First-principles data

monoclinic niobium disulfide (#8) by HSE06+D3(BJ) → average DOS within approximately ±0.4 eV of the Fermi level 0.595 states/eV per atom
In2PAs (C2/m) by DFT (LDA) → average DOS within approximately ±0.4 eV of the Fermi level 0.477 states/eV per atom
orthorhombic Ti₃HfZr₂O₂ (#44) by DFT-PBEsol → average DOS within approximately ±0.4 eV of the Fermi level 0.586 states/eV per atom, Voigt–Reuss–Hill shear modulus 86.71 GPa, VRH-averaged elastic modulus E 218.1 GPa, maximum zone-centre phonon frequency ω_max of the modelled cell 554.4 1/cm, ZrTi₂O–ZrHf₂O mixing energy (Cmmm endmembers as reference) 10.57 meV atom⁻¹, Hill-averaged Poisson ratio 0.258
monoclinic InNi₂F₈ (#12) by r2SCAN+rVV10 (remark: not the ground state) → average DOS within approximately ±0.4 eV of the Fermi level 0.289 states/eV per atom, spin polarisation near the Fermi level -89.99 %, largest single-site spin moment (m_max) 2.012 μ_B
tetragonal SnAu₄ (#121) by DFT (r2SCAN) → average DOS within approximately ±0.4 eV of the Fermi level 0.248 states/eV per atom, maximum zone-centre phonon frequency ω_max of the modelled cell 173.8 1/cm
monoclinic Al₆WMoTi₄ (#12) by DFT (r2SCAN) → average DOS within approximately ±0.4 eV of the Fermi level 0.582 states/eV per atom
rhombohedral SnGe₂Sb₂Te₆ (#160), under 4 GPa by MS-PBEl → average DOS within approximately ±0.4 eV of the Fermi level 0.277 states/eV per atom
monoclinic SnAg₂Au₂Ba₂Ge₃ (#5) by DFT (r2SCAN) → average DOS within approximately ±0.4 eV of the Fermi level 0.353 states/eV per atom, Voigt–Reuss–Hill shear modulus 33.09 GPa, VRH-averaged elastic modulus E 85.00 GPa, maximum zone-centre phonon frequency ω_max of the modelled cell 194.5 1/cm, Hill-averaged Poisson ratio 0.284, vL (polycrystal) 3.592 km s⁻¹
orthorhombic SnCu₂GeO₆ (#25) by PBEsol+D3(BJ) (remark: not the ground state) → average DOS within approximately ±0.4 eV of the Fermi level 0.299 states/eV per atom, spin polarisation near the Fermi level -23.66 %, largest single-site spin moment (m_max) 0.386 μ_B
orthorhombic Ni₂Fe₂PdCr (#44) by DFT (r2SCAN) (remark: not the ground state; doubtful: two programs disagree under PBEsol) → average DOS within approximately ±0.4 eV of the Fermi level 0.827 states/eV per atom, spin polarisation near the Fermi level -13.82 %, largest single-site spin moment (m_max) 3.432 μ_B, CrPdNi₄–CrPdFe₄ mixing energy (F-43m endmembers as reference) -75.46 meV atom⁻¹
tetragonal AuPt₂Y₂Ca (#107) by hybrid DFT (HSE06) → average DOS within approximately ±0.4 eV of the Fermi level 0.483 states/eV per atom
cubic TaSTe (#216) by DFT (LDA) → average DOS within approximately ±0.4 eV of the Fermi level 0.689 states/eV per atom
monoclinic Ga₂AuPt₃Mg₄ (#5) by r2SCAN+rVV10 → average DOS within approximately ±0.4 eV of the Fermi level 0.299 states/eV per atom
Nb2Se3Te (P-6m2) by MS2 → average DOS within approximately ±0.4 eV of the Fermi level 0.785 states/eV per atom
monoclinic Zn₂ZrHf₃N₂ (#8) by DFT-PBEsol → average DOS within approximately ±0.4 eV of the Fermi level 0.439 states/eV per atom, Voigt–Reuss–Hill shear modulus 80.27 GPa, VRH-averaged elastic modulus E 204.1 GPa, maximum zone-centre phonon frequency ω_max of the modelled cell 554.4 1/cm, Hf₂ZnN–Zr₂ZnN mixing energy (R-3m endmembers as reference) -2.668 meV atom⁻¹, Hill-averaged Poisson ratio 0.271
PdPtNi2Te8 (C2/m) by vdW-DF3-opt1 → average DOS within approximately ±0.4 eV of the Fermi level 0.518 states/eV per atom
trigonal Al₁₀TaNb (#149) by r2SCAN-L → average DOS within approximately ±0.4 eV of the Fermi level 0.549 states/eV per atom
trigonal Ta₄TeSe₇ (#156) by HSEsol → average DOS within approximately ±0.4 eV of the Fermi level 0.420 states/eV per atom
Y3ScAg6 (Amm2) by DFT-PBEsol → average DOS within approximately ±0.4 eV of the Fermi level 0.668 states/eV per atom, Voigt–Reuss–Hill shear modulus 27.56 GPa, VRH-averaged elastic modulus E 74.59 GPa, maximum zone-centre phonon frequency ω_max of the modelled cell 191.8 1/cm, Sc₂Ag₃–Y₂Ag₃ mixing energy (I4/mmm endmembers as reference) 10.20 meV atom⁻¹, Hill-averaged Poisson ratio 0.353
rhombohedral Al₃Ga₄N₄As₃ (#160) by DFT (r2SCAN) → average DOS within approximately ±0.4 eV of the Fermi level 0.074 states/eV per atom
rhombohedral Ga₆Ru₂Ca₃Li (#160) by SOGGA → average DOS within approximately ±0.4 eV of the Fermi level 0.566 states/eV per atom, Ca₂RuGa₃–Li₂RuGa₃ mixing energy (R-3m endmembers as reference) 7.565 meV atom⁻¹
tetragonal Ni₃Fe (#123) by rVV10 (remark: not the ground state) → average DOS within approximately ±0.4 eV of the Fermi level 1.362 states/eV per atom, spin polarisation near the Fermi level -11.01 %, largest single-site spin moment (m_max) 2.912 μ_B [measured: Ni3Fe (Cu3Au type, Pm-3m): ordered moment = 2.97 μB (for Fe, ordered, neutron diffraction)]
WCr2O8 (P-3m1) by TASK → average DOS within approximately ±0.4 eV of the Fermi level 0.321 states/eV per atom
monoclinic Sn₂InCu₆Rh₃ (#12) by DFT (r2SCAN) → average DOS within approximately ±0.4 eV of the Fermi level 0.358 states/eV per atom